Calculated properties

formula  symmetry  theory  V/N [A^3/atom]
Sr8MgCu2  C2/m, monoclinic  r2SCAN meta-GGA  41